DFT results

| crystal | symmetry | system | method | remark | result |
|---|---|---|---|---|---|
| atomic H adsorbed on Si-terminated TaSi2(10-12) precovered with 7.9 Si per nm² | - | supercell area of 1.53 nm² | optB88-vdW//rev-vdW-DF2 | the same calculation in rev-vdW-DF2 missed its lab check on clean surfaces | formation energy referenced to gas-phase H2 -0.06 eV; coverage-induced change in adsorption energy from the clean surface (positive if weaker) 0.27 eV |
| wurtzite GaN | P63mc | As on N's site next to Zn on Ga's site, charge 0, spin 1/2, about Cs symmetry, nucleus: Zn with 3 N at 1.96 Å and 1 As at 2.37 Å, part of the defect, 2.37 Å from the atom with the most spin | HSE06 hybrid DFT | the isotropic part lacks core polarization | ⁶⁷Zn isotropic hyperfine interaction A_iso -33.7 MHz; axial hyperfine parameter b(⁶⁷Zn) (where A∥ = a + 2b) 12.2 MHz |
| non-crystalline In–Ga–Zn oxide with [In]:[Ga]:[Zn] = 1:2:1 | - | O atom (neighbours Zn at 1.88 Å (which has 4 O), Zn at 1.96 Å (3 O), Ga at 1.98 Å (6 O), Zn at 2.09 Å (4 O); 2.62 Å from the defect) at interstitial H (charge -1; as H on metal; nearest metals Zn at 1.6 Å, Zn at 1.8 Å, Zn at 2.9 Å, In at 3.3 Å and Ga at 3.5 Å) | LAK ΔSCF on r²SCAN geometries | not checked against measurements; a learned potential made the glass; usually not the lowest form at this charge; includes a lasting rearrangement of the glass; without the cell's charged background, about 0.2 eV higher per unit of positive charge | core-electron binding energy shift ΔCEBE of O 1s from the O mean in the defect-free film -0.27 eV |
| bare W(110) surface | - | C atom (bonded to O and Ru, and to 3 W of the surface) of intact adsorbed RuCpEt(CO)2, at a coverage of 0.88/nm² | RPBE ΔSCF on r²SCAN+rVV10 geometries | not checked against measurements | core-level C 1s binding-energy shift (relative to C bonded to O and Ru in gaseous RuCpEt(CO)2, after adding the adsorbate-free surface's work function) -3.00 eV |